Calculated properties

Compound & Space group & Case & Theory & Remark & Result & measured \\
\hline
CsCl-type MnPd & - & (001) biaxial strain, ε = +2.4% & LDA & not the ground state & electronic density of states near the Fermi level (within about 0.2 eV) 0.534 states/eV per atom; mean magnitude of the group velocity on the Fermi surface 5.300 10⁵ m/s; spin polarisation of the electronic states near the Fermi level -47.54 %; largest single-site spin moment (m_max) 3.783 Bohr magnetons; average in-plane normal stress (+ tensile, − compressive) 1.146 GPa & unstrained MnPd (CuAuI type, P4/mmm): ordered moment = 4.4 μB (for Mn, 298 K, neutron diffraction) \\
PtInSi & P4/nmm & -0.75% uniaxial strain along [110] & r2SCAN & - & electronic density of states near the Fermi level (within about 0.2 eV) 0.292 states/eV per atom; strain energy 0.257 meV atom⁻¹; uniaxial stress σ (positive in tension) -0.675 GPa & - \\